Calculated properties

ML WSe2/Cu(111) interface by r2SCAN+rVV10 => unrelaxed work of separation W_sep 0.802 J/m2, interlayer spacing at the contact 2.552 Å, WF of the contact 4.932 eV, vacuum-level shift ΔE_vac upon sheet adsorption -0.810 eV
monolayer WSe2 on NiSi2(110) by r2SCAN+rVV10 => unrelaxed work of separation W_sep 0.363 J/m2, interlayer spacing at the contact 3.381 Å, WF of the contact 4.935 eV, vacuum-level shift ΔE_vac upon sheet adsorption -0.232 eV